{"compound": "Ni2B(112)–Cu(001) interface", "method": "r2SCAN+rVV10", "reversible work per unit area to separate the interface into two free surfaces [J/m²]": 3.74, "work of adhesion (capped at twice the metal surface energy) [J/m²]": 3.74, "contact angle (CA) [deg]": 32, "interlayer distance at the interface [Å]": 1.29}
{"compound": "GaN covered by Y2Zn2O5", "method": "r2SCAN with hybrid band edges", "remark": "a learned potential made the glass; this method failed a lab check: barrier for electrons", "electron barrier height [eV]": 0.509}